Simulation summary

compound  symmetry  method  result
Zr5Co2Cu  I4/mcm  DFT-r2SCAN  nearest neighbours (Zr–Co) 2.63 Å; nearest neighbours (Zr–Cu) 2.76 Å
Co2Si2Th  I4/mmm  DFT-r2SCAN  bulk modulus 157 GPa